First-principles data

1. Al2GeO5 (space group Cmcm), (001) surface, 14.2 Å film: r²SCAN ionization energy 8.38 eV
2. Ca2Ti2SnO8 (space group C2/m), (100) surface, 10.4 Å film: HSE ionization energy 4.64 eV
3. Y₂O₃, thin (001)-oriented layer, thickness: approx. 13 Å: PBEsol+SOC ionization energy 4.05 eV
4. (001) HgP₂ surface (space group No. 96), 19.6 Å slab: DFT-LDA ionization energy 4.86 eV
5. (100) ZnHgSe₂ surface (space group No. 33), 14.3 Å slab: r²SCAN+D4 ionization energy 5.72 eV
6. (101̄0) InN surface, 9.2 Å slab: r²SCAN ionization energy 5.22 eV
7. AlB2As3 (space group I-4m2), (100) surface, 3.5 Å film: HSE12s ionization energy 5.19 eV
8. (110) In₂ScYN₄ surface (space group No. 99), 9.4 Å slab: DFT-LDA ionization energy 4.26 eV
9. ZrSn₂F₈ (space group No. 12), 2D form, 1-layer: rVV10 ionization energy 6.70 eV
10. Pt₃S₂Te₄, 2D form: GGA-PBEsol ionization energy 4.73 eV
11. (010) ZnCd₄S₄Se surface (space group No. 44), 8.1 Å slab: HSE03+SOC ionization energy 6.24 eV
12. (100) PtLi₂F₆ surface (space group No. 136), 4.6 Å slab: GGA-PBEsol ionization energy 8.10 eV
13. (112̄0) rhombohedral In₂O₃ surface, 11.0 Å slab: r²SCAN ionization energy 6.85 eV; vs experiment: In2O3 (Ia-3): ionisation energy 8.15 eV
14. (001) VTi₂O₆ surface (space group No. 58), 12.4 Å slab: HSE ionization energy 5.80 eV
15. (110) Fr₂Se surface (space group No. 225), 14.9 Å slab: r²SCAN ionization energy 3.10 eV
16. (100) InScYN₃ surface (space group No. 129), 9.9 Å slab: TASK ionization energy 3.37 eV
17. (010) LaPTe surface (space group No. 62), 8.0 Å slab: GGA-PBEsol ionization energy 4.31 eV
18. (110) HgMnK₂Cl₆ surface (space group No. 2), 3.6 Å slab: GAM (remark: not the ground state) ionization energy 5.34 eV
19. Ga2AlBAs4 (space group Cm), (010) surface, 5.7 Å film: DFT-LDA ionization energy 5.21 eV
20. LiTl2TiCl6 (space group R-3), (10-10) surface, 8.0 Å film: r²SCAN+rVV10 (remark: doubtful: the smearing may have much effect on the result) ionization energy 4.75 eV
21. (010) Zn₂CdSe₃ surface (space group No. 9), 6.1 Å slab: mBEEF ionization energy 6.02 eV
22. (001) wolframite-type NbGaO₄ surface, 12.4 Å slab: DFT-LDA ionization energy 7.16 eV
23. (100) InCd₂CuS₄ surface (space group No. 121), 14.1 Å slab: GGA-PBEsol ionization energy 4.94 eV
24. (100) WCaO₄ surface (space group No. 141), 3.7 Å slab: r²SCAN ionization energy 7.77 eV
25. Ga₂CuAsTe₂, thin (100)-oriented layer, ~10 Å thick, indexed on the ordered crystal's axes, outermost As replaced by Bi: r²SCAN ionization energy 3.97 eV
26. (112̄0) BiGaCsH surface (space group No. 156), 9.1 Å slab: GGA-PBEsol ionization energy 3.76 eV
27. TiHf₃S₂Se₆ (space group No. 5), 2D form, 1-layer: HSE06+D3 ionization energy 6.09 eV
28. (001) IrPTe surface (space group No. 198), 12.0 Å slab: GGA-PBEsol ionization energy 4.95 eV
29. ZnMoF6 (space group R-3), (11-20) surface, 7.8 Å film: HSE12s (remark: doubtful: the result may owe much to the strain of another method's geometry) ionization energy 7.57 eV
30. anti-CdCl2-type Cs2O (space group R-3m), (11-20) surface, 8.3 Å film: GGA-PBEsol ionization energy 2.12 eV
31. LaBiO4, (001) film, about 10 Å thick (on the ordered crystal's own axes), with Se for the outermost O: r²SCAN ionization energy 5.94 eV
32. (100) Zn₃Hg₂S₄Se surface (space group No. 119), 7.9 Å slab: HISS+SOC ionization energy 6.54 eV